Simulation summary

| compound | symmetry | case | theory | distance from the As atom to its nearest neighbour, Si (charge -3) [Å] |
|---|---|---|---|---|
| quartz (O2Si) | P3_221, #154 | arsenic in an interstitial position (As_i) | HSE06 | 2.38 |